{"formula": "AlInAsSb", "sg": "Pmm2", "xc": "GGA-PBE", "In2AsSb–Al2AsSb mixing energy (P-4m2 endmembers as reference) [meV/atom]": 14.47}